According to optB88-vdW, the neutral C interstitial in strontium tungsten oxide SrW4O12 (space group Im-3m) (cell size N_atoms = 34) (remark: doubtful: the cell's symmetry or starting geometry may have kept it from a lower structure) has a density of states within about 0.4 eV of the Fermi level of 0.358 states/eV per atom.
According to HISS, the scandium sulfide Sc3S2 (space group R-3m) has a density of states within about 0.4 eV of the Fermi level of 0.555 states/eV per atom.
At the HSE level, a neutral Ge monovacancy (site 2 of 5) in ordered Sn0.1Si0.4Ge0.5 (space group R3m) (cell size N_atoms = 30) shows a density of states within about 0.4 eV of the Fermi level of 0.160 states/eV per atom.
According to AM05, Li substituting for Ni (site 4 of 4) in Fe4Pt3Ni7 (space group P4/mmm) (14.3% Li) has a density of states within about 0.4 eV of the Fermi level of 1.169 states/eV per atom, a spin polarisation near the Fermi level of -44.09 %, a net spin moment of the cell of 15.12 μB and a largest spin moment on one atom of 2.682 μB.
According to HSE, the Ta-V-Mo compound TaVMo6 (space group P4/mmm) has a density of states within about 0.4 eV of the Fermi level of 0.406 states/eV per atom.
At the GGA-PBEsol level, Pa3As4 (space group I-43d) shows a density of states within about 0.4 eV of the Fermi level of 1.611 states/eV per atom.
At the mTASK level, Al substituting for In in Ti4InSnC2 (space group P-6m2) (1 in 4) shows a density of states within about 0.4 eV of the Fermi level of 0.364 states/eV per atom.
According to HSE, a Zn substitutional on Pd (site 3 of 4) in keithconnite (Pd20Te7) (1 of 20 replaced) has a density of states within about 0.4 eV of the Fermi level of 0.319 states/eV per atom.